Calculated properties

Calculations on MgTlO<sub>6</sub>I(11-20) [P312, trigonal] (5.2 Å film) with optPBE-vdW yield a CBM depth below vacuum of 5.97 eV.

With r2SCAN+D3(BJ)-ATM+SOC, we obtain for Ba<sub>2</sub>AuCuAs<sub>2</sub>(11-20) [P-6m2, hexagonal] (6.6 Å film) a CBM depth below vacuum of 3.27 eV.

Calculations on a two-dimensional structure of PbSnTe<sub>2</sub> [Amm2, orthorhombic] (3 layers) with LDA (remark: doubtful) yield a CBM depth below vacuum of 3.50 eV.

With PBEsol, we obtain for a sheet of BaPb2C2O6F2 [R-3m] (3 layers) a CBM depth below vacuum of 1.31 eV.

Calculations on KTaO<sub>3</sub>(110) [C2/c, monoclinic] (7.8 Å film) with HSE06 yield a CBM depth below vacuum of 1.15 eV.

With r2SCAN, we obtain for the (11-20) surface of KIrF6 [R-3m] (11.4 Å film) a CBM depth below vacuum of 7.26 eV.

Calculations on Al<sub>3</sub>As<sub>2</sub>Sb(10-10) [P6<sub>3</sub>mc, hexagonal] (3.6 Å film) with r2SCAN+rVV10 yield a CBM depth below vacuum of 3.16 eV.

Calculations on RuPS(100) [P2<sub>1</sub>/c, monoclinic] (16.0 Å film) with HISS+SOC yield a CBM depth below vacuum of 4.66 eV.

With PBEsol, we obtain for GaAsO<sub>4</sub>(110) [C222<sub>1</sub>, orthorhombic] (10.0 Å film) a CBM depth below vacuum of 5.07 eV.

With r2SCAN, we obtain for Pb<sub>6</sub>S<sub>5</sub>Te(010) [C2/m, monoclinic] (12.8 Å film) a CBM depth below vacuum of 3.20 eV.

Calculations on RbScS<sub>2</sub>(11-20) [R-3m, rhombohedral] (11.4 Å film) with r2SCAN yield a CBM depth below vacuum of 2.29 eV.

With PBEsol, we obtain for the (110) surface of lautite (CuAsS) [Pnma] (5.3 Å film) a CBM depth below vacuum of 4.80 eV.

Calculations on the (110) surface of Mg3BN3 [P4/mmm] (8.7 Å film) with HSE06 yield a CBM depth below vacuum of 2.75 eV.

Calculations on chalcopyrite LiAlTe<sub>2</sub>(110) (11.2 Å film) with HSE06 yield a CBM depth below vacuum of 3.36 eV.

With LDA, we obtain for the (001) surface of K2Pd3Te4 [Fmmm] (20.2 Å film) a CBM depth below vacuum of 3.40 eV.

Calculations on a (11-20)-oriented film of RbBS<sub>2</sub> (about 8 Å thick, with Cs for the outermost Rb) with r2SCAN yield a CBM depth below vacuum of 0.99 eV.